PtAu4Ag4 (space group I4/mmm), (110) surface, 12.1 Å film | PBEsol | surface energy σ: 1.14 J m⁻²
zinc-blende BP (space group F-43m), Cr substituting for B, 1 in 27 | PBEsol (remark: doubtful) | substitution energy: 3.82 eV
In3AlSb4 (space group P3m1), (11-20) surface, 4.5 Å film | PET-OMAD-S (machine-learned potential) | surface energy σ: 0.39 J m⁻²
α-RuI3 (space group R-3), 2D sheet, 2 ML | PBEsol+DMFT | maximum long-time d-shell magnetic moment in the paramagnetic phase: 0.546 μB | max. d-shell μ_inst: 1.485 μB | effective mass enhancement: 1.517
MnFeCo4Pd2Ni8 (space group Fmmm) | r²SCAN | magnetic moment: 1.25 μB per atom
Ga3AlS2Se4 (space group P1) | PET-MAD-S 1.6 (machine-learned potential) | E_form: -0.83 eV per atom
Y2Au2Pb (space group P42/mnm), (100) surface, 15.9 Å film | PET-OMat-S (machine-learned potential) | surface energy σ: 0.96 J m⁻²
NaBa3SbO6 (space group R-3c), neutral Na-on-Ba antisite, 44-atom cell | LDA (remark: doubtful: the moment doesn't fit the electron count, so bands are partly filled on this k-mesh) | M_tot per cell: 0.600 μB | max. atomic spin moment m_s: 0.022 μB
Al3BN2P2 (space group P3m1) | PET-MAD-S 1.6 (machine-learned potential) | Hill-averaged shear modulus G_H: 82.31 GPa | E_VRH: 206.8 GPa | C11: 246.4 GPa | C12: 67.38 GPa | C13: 83.19 GPa | C33: 325.5 GPa
Pt4Pd4Zn (space group I4/mmm), (110) surface, 5.8 Å film | PET-OMAD-S (machine-learned potential) | surface energy σ: 1.83 J m⁻²
CaKSbI6 (space group P312), (11-20) face, 3.9 Å thick | AM05 | ionization potential: 5.89 eV
SbAsTe3 (space group C2/m), 2D sheet, 2 ML | optB86b-vdW | ionization potential: 4.79 eV